Simulation summary

* GeSb2Te4 (R3m), free-standing 2D crystal, layer number N = 1: rev-vdW-DF2 mean NN distance 2.980 Å, thickness between the outermost atoms 11.15 Å, unit-cell parameter a 4.233 Å
* AlBAs2 (R3m), (11-20) face, 16.4-Å-thick slab: LDA mean NN distance 2.142 Å, slab thickness between the outermost nuclei 15.64 Å, min. internuclear distance 2.033 Å
* wurtzite GaAs, (11-20) face, 6.0-Å-thick slab: GGA-PBEsol mean NN distance 2.447 Å, slab thickness between the outermost nuclei 4.458 Å, min. internuclear distance 2.426 Å
* YPtCd (I4mm), (110) surface, 7.8 Å film: GGA-PBEsol mean NN distance 2.848 Å, slab thickness between the outermost nuclei 5.380 Å, min. internuclear distance 2.779 Å
* Pb3Se2Te (C2/m), (010) face, 6.7-Å-thick slab: GGA-PBE mean NN distance 3.067 Å, slab thickness between the outermost nuclei 4.666 Å, min. internuclear distance 3.030 Å
* GaP, (110) face, 11.7-Å-thick slab: GGA-PBE mean NN distance 2.363 Å, slab thickness between the outermost nuclei 10.15 Å, min. internuclear distance 2.344 Å
* ordered GaSe0.875S0.125 (Cm), free-standing 2D crystal, layer number N = 1: PBE+D3(BJ) mean NN distance 2.446 Å, thickness between the outermost atoms 4.860 Å, unit-cell parameter a 7.513 Å
* Si2CGe (P3m1), (11-20) face, 3.5-Å-thick slab: GGA-PBE mean NN distance 1.994 Å, slab thickness between the outermost nuclei 2.890 Å, min. internuclear distance 1.764 Å
* BeLiAs (P4/nmm), (100) face, 7.5-Å-thick slab: GGA-PBEsol mean NN distance 2.347 Å, slab thickness between the outermost nuclei 5.710 Å, min. internuclear distance 2.180 Å
* ordered W0.5Mo0.5Si2 (C2/m), (100) face, 15.6-Å-thick slab: GGA-PBEsol mean NN distance 2.559 Å, slab thickness between the outermost nuclei 14.16 Å, min. internuclear distance 2.511 Å
* ordered AlP0.25As0.5Sb0.25 (R3m), (11-20) face, 8.2-Å-thick slab: GGA-PBE mean NN distance 2.448 Å, slab thickness between the outermost nuclei 7.374 Å, min. internuclear distance 2.343 Å
* ferroelectric NaNO2, (010) face, 8.2-Å-thick slab: GGA-PBE mean NN distance 1.561 Å, slab thickness between the outermost nuclei 7.538 Å, min. internuclear distance 1.251 Å